Computed values

Hole transport in BiF8Ta [No. 11] was studied in HSE06 + SOC (remark: The holes are so heavy that they may hop rather than move in bands, which the calculation assumes), where its Seebeck coefficient at 900 K and a carrier concentration of 1e+18 cm⁻³ equals 821 μV/K, its Seebeck coefficient at 900 K and a carrier concentration of 1e+19 cm⁻³ equals 623 μV/K, its Seebeck coefficient at 900 K and a carrier concentration of 1e+20 cm⁻³ equals 424 μV/K and its Seebeck coefficient at 900 K and a carrier concentration of 1e+21 cm⁻³ equals 225 μV/K.
Within HSE06 + SOC, holes in Y2SiO5 [P21/c] is found to have a Seebeck coefficient at 900 K and a carrier concentration of 1e+18 cm⁻³ of 784 μV/K, a Seebeck coefficient at 900 K and a carrier concentration of 1e+19 cm⁻³ of 585 μV/K, a Seebeck coefficient at 900 K and a carrier concentration of 1e+20 cm⁻³ of 387 μV/K and a Seebeck coefficient at 900 K and a carrier concentration of 1e+21 cm⁻³ of 187 μV/K.
Hole transport in kesterite Cu2Se4SiZn was studied in r²SCAN + SOC (remark: The undoped crystal's own electrons and holes change the coefficient by 10 μV/K or more up to 10¹⁸ per cm³ at 900 K, and the second set's often at heavier doping and lower temperature too. Those values hang on the gap, and on giving electrons and holes the same relaxation time. r2SCAN usually makes a gap too narrow. HSE06 gives these bands a gap of 1.87 eV), where its Seebeck coefficient at 900 K and a carrier concentration of 1e+18 cm⁻³ equals 728 μV/K, its Seebeck coefficient at 900 K and a carrier concentration of 1e+19 cm⁻³ equals 558 μV/K, its Seebeck coefficient at 900 K and a carrier concentration of 1e+20 cm⁻³ equals 362 μV/K and its Seebeck coefficient at 900 K and a carrier concentration of 1e+21 cm⁻³ equals 181 μV/K.
Hole transport in huntite-type Al3B4O12Tm was studied in r²SCAN + SOC (remark: The holes are so heavy that they may hop rather than move in bands, which the calculation assumes), where its Seebeck coefficient at 900 K and a carrier concentration of 1e+18 cm⁻³ equals 969 μV/K, its Seebeck coefficient at 900 K and a carrier concentration of 1e+19 cm⁻³ equals 771 μV/K, its Seebeck coefficient at 900 K and a carrier concentration of 1e+20 cm⁻³ equals 572 μV/K and its Seebeck coefficient at 900 K and a carrier concentration of 1e+21 cm⁻³ equals 375 μV/K.
Within HSE06 + SOC, hole transport in GeO5Y2 [No. 62] is found to have a Seebeck coefficient at 900 K and a carrier concentration of 1e+18 cm⁻³ of 814 μV/K, a Seebeck coefficient at 900 K and a carrier concentration of 1e+19 cm⁻³ of 615 μV/K, a Seebeck coefficient at 900 K and a carrier concentration of 1e+20 cm⁻³ of 416 μV/K and a Seebeck coefficient at 900 K and a carrier concentration of 1e+21 cm⁻³ of 214 μV/K.
Electrons in the conduction band of Ag2BaGeS4 [No. 121] was studied in r²SCAN + SOC, where its Seebeck coefficient at 900 K and a carrier concentration of 1e+18 cm⁻³ equals -459 μV/K, its Seebeck coefficient at 900 K and a carrier concentration of 1e+19 cm⁻³ equals -267 μV/K and its Seebeck coefficient at 900 K and a carrier concentration of 1e+20 cm⁻³ equals -112 μV/K.
Hole transport in O4SnZr [No. 15] was studied in r²SCAN + SOC, where its Seebeck coefficient at 900 K and a carrier concentration of 1e+18 cm⁻³ equals 873 μV/K, its Seebeck coefficient at 900 K and a carrier concentration of 1e+19 cm⁻³ equals 675 μV/K, its Seebeck coefficient at 900 K and a carrier concentration of 1e+20 cm⁻³ equals 478 μV/K and its Seebeck coefficient at 900 K and a carrier concentration of 1e+21 cm⁻³ equals 287 μV/K.
Electrons in the conduction band of Hf2La2O7 [No. 36] was studied in HSE06 + SOC, where its Seebeck coefficient at 900 K and a carrier concentration of 1e+18 cm⁻³ equals -662 μV/K, its Seebeck coefficient at 900 K and a carrier concentration of 1e+19 cm⁻³ equals -464 μV/K, its Seebeck coefficient at 900 K and a carrier concentration of 1e+20 cm⁻³ equals -266 μV/K and its Seebeck coefficient at 900 K and a carrier concentration of 1e+21 cm⁻³ equals -86 μV/K.
Hole transport in BaMgO4Si [No. 173] was studied in r²SCAN + SOC (remark: The holes are so heavy that they may hop rather than move in bands, which the calculation assumes), where its Seebeck coefficient at 900 K and a carrier concentration of 1e+18 cm⁻³ equals 882 μV/K, its Seebeck coefficient at 900 K and a carrier concentration of 1e+19 cm⁻³ equals 684 μV/K, its Seebeck coefficient at 900 K and a carrier concentration of 1e+20 cm⁻³ equals 486 μV/K and its Seebeck coefficient at 900 K and a carrier concentration of 1e+21 cm⁻³ equals 288 μV/K.
Within r²SCAN + SOC, electrons in Na2Ca(SO4)2 [C2/c] is found to have a Seebeck coefficient at 900 K and a carrier concentration of 1e+18 cm⁻³ of -557 μV/K, a Seebeck coefficient at 900 K and a carrier concentration of 1e+19 cm⁻³ of -360 μV/K and a Seebeck coefficient at 900 K and a carrier concentration of 1e+20 cm⁻³ of -174 μV/K.
Hole transport in AgHg2InTe4 [No. 121] was studied in HSE06 + SOC, where its Seebeck coefficient at 900 K and a carrier concentration of 1e+18 cm⁻³ equals -83 μV/K, its Seebeck coefficient at 900 K and a carrier concentration of 1e+19 cm⁻³ equals 247 μV/K, its Seebeck coefficient at 900 K and a carrier concentration of 1e+20 cm⁻³ equals 206 μV/K and its Seebeck coefficient at 900 K and a carrier concentration of 1e+21 cm⁻³ equals 80 μV/K.
Within r²SCAN + SOC, electrons in the conduction band of ClLuMoO4 [No. 2] is found to have a Seebeck coefficient at 900 K and a carrier concentration of 1e+18 cm⁻³ of -740 μV/K, a Seebeck coefficient at 900 K and a carrier concentration of 1e+19 cm⁻³ of -542 μV/K, a Seebeck coefficient at 900 K and a carrier concentration of 1e+20 cm⁻³ of -345 μV/K and a Seebeck coefficient at 900 K and a carrier concentration of 1e+21 cm⁻³ of -164 μV/K.